DFT results

formula & space group & functional & minimum optical phonon frequency ω_min at the Γ point (imaginary modes negative) [cm-1] \\
\hline
Au₂Cu₃ intermetallic & #139 & SevenNet-0 (machine-learned potential) & 64.68 \\